Simulation summary

compound	system	functional	remark	result
P2O5-SiO2 glass with an atomic ratio Si:P of 8:1 (model composition Si₃₂P₄O₇₄)	reaction P-O + CH3OH → P-OCH3 + H-O of one molecule with one P-O bond, one typical scissile bond of 1.58 Å in the bare host, first coordination shell of the P to be attacked: 4 O, of the leaving O: 2 P subtending 132°	r²SCAN+rVV10	the glass is a bond-switching model	Bader atomic charge Q of the attacked phosphorus centre 3.76 e; q_Bader(leaving O) -1.55 e
BPSG oxide with atomic ratios B/Si = 3/14 and P/Si = 2/14 (simulation cell Si₂₈B₆P₄O₇₅)	reaction P-O + HCl → P-Cl + H-O of one molecule with one P-O bond, at one P–O bond, 1.57 Å long, picked to give a low transition state, the attacked P bound to 4 O and the leaving O bound to 1 P and 1 Si at 151° to the bond, taken at the TS	r²SCAN+rVV10	the glass is a bond-switching model; other bonds change too; the highest of 3 saddles	Bader atomic charge Q of the attacked phosphorus centre 3.58 e; q_Bader(leaving O) -1.51 e; atoms-in-molecules (AIM) net charge of the molecule's chlorine -0.60 e; Bader charge of the transferred hydrogen 0.69 e